First-principles data

With HSE, we obtain for Mo on Al's site in wurtzite AlN (P63mc) (charge -1, spin 2, about C1 symmetry, nucleus: N with 3 Al at 1.82 to 1.84 Å and 1 Mo at 2.18 Å, 2.18 Å from the atom with the most spin) a principal ¹⁴N hyperfine value (smallest in size) of 0.50 MHz, a principal ¹⁴N hyperfine value (middle in size) of 1.49 MHz, a principal ¹⁴N hyperfine value (largest in size) of 1.99 MHz and a core-polarization part of the isotropic ¹⁴N hyperfine coupling of -0.96 MHz. With HSE, we obtain for the In_{Ga}–Li_{Ga} pair in GaN (charge -1, spin 1/2, about Cs symmetry, nucleus: N with 4 Ga at 1.95 to 1.96 Å, 2.98 Å from the atom with the most spin, mean of 2 alike) a principal ¹⁴N hyperfine value (smallest in size) of 1.59 MHz, a principal ¹⁴N hyperfine value (middle in size) of 1.63 MHz, a principal ¹⁴N hyperfine value (largest in size) of 9.18 MHz and a core-polarization part of the isotropic ¹⁴N hyperfine coupling of -2.42 MHz. With HSE, we obtain for the N_{C}–V_{C} pair in cubic diamond (C) (charge 0, spin 1/2, about Cs symmetry, nucleus: N with 3 C at 1.47 to 1.48 Å, part of the defect, 2.74 Å from the atom with the most spin) (remark: may be spin-contaminated) a principal ¹⁴N hyperfine value (smallest in size) of 4.81 MHz, a principal ¹⁴N hyperfine value (middle in size) of 5.87 MHz, a principal ¹⁴N hyperfine value (largest in size) of 10.1 MHz and a core-polarization part of the isotropic ¹⁴N hyperfine coupling of -1.05 MHz. Calculations on the O_{N}–V_{B} pair in cubic BN (#216) (charge -1, spin 1/2, about Cs symmetry, nucleus: N with 3 B at 1.51 to 1.52 Å, with the most spin) with HSE yield a principal ¹⁴N hyperfine value (smallest in size) of 21.0 MHz, a principal ¹⁴N hyperfine value (middle in size) of 21.1 MHz, a principal ¹⁴N hyperfine value (largest in size) of 122 MHz and a core-polarization part of the isotropic ¹⁴N hyperfine coupling of -33.3 MHz. With HSE, we obtain for the B_{Si}–N_{O} pair in sinoite (Si2N2O) (charge +1, spin 1/2, about C1 symmetry, nucleus: N with 1 N at 1.53 Å and 3 Si at 1.77 to 1.83 Å, 1.53 Å from the atom with the most spin) a principal ¹⁴N hyperfine value (smallest in size) of 5.09 MHz, a principal ¹⁴N hyperfine value (middle in size) of -5.47 MHz, a principal ¹⁴N hyperfine value (largest in size) of -6.77 MHz and a core-polarization part of the isotropic ¹⁴N hyperfine coupling of -2.18 MHz. With HSE, we obtain for an Ag_{i} center in beta-Si3N4 (#176) (charge 0, spin 1/2, about C3h symmetry, nucleus: N with 3 Si at 1.73 to 1.74 Å, 5.98 Å from the atom with the most spin, mean of 6 alike) a principal ¹⁴N hyperfine value (smallest in size) of 1.09 MHz, a principal ¹⁴N hyperfine value (middle in size) of 1.10 MHz, a principal ¹⁴N hyperfine value (largest in size) of 1.31 MHz and a core-polarization part of the isotropic ¹⁴N hyperfine coupling of -0.02 MHz. With HSE, we obtain for the N_{O}–N_{O} pair in m-ZrO2 (charge +3, spin 1/2, on the O site with 3 Zr at a mean 2.09 Å and the O site with 3 Zr at a mean 2.09 Å, about C1 symmetry, nucleus: N with 1 N at 1.18 Å and 3 Zr at 2.36 to 2.86 Å, part of the defect and with the most spin, mean of 2 alike) a principal ¹⁴N hyperfine value (smallest in size) of -14.9 MHz, a principal ¹⁴N hyperfine value (middle in size) of -15.6 MHz, a principal ¹⁴N hyperfine value (largest in size) of 48.8 MHz and a core-polarization part of the isotropic ¹⁴N hyperfine coupling of -20.3 MHz. Calculations on the N_{O}–Sc_{Hf} pair in monoclinic HfO2 (charge +1, spin 1/2, on the O site with 3 Hf at a mean 2.08 Å, about C1 symmetry, nucleus: N with 1 O at 1.39 Å, 1 Sc at 2.13 Å and 1 Hf at 2.22 Å, part of the defect and with the most spin) with HSE yield a principal ¹⁴N hyperfine value (smallest in size) of -6.11 MHz, a principal ¹⁴N hyperfine value (middle in size) of -8.62 MHz, a principal ¹⁴N hyperfine value (largest in size) of 114 MHz and a core-polarization part of the isotropic ¹⁴N hyperfine coupling of -40.4 MHz.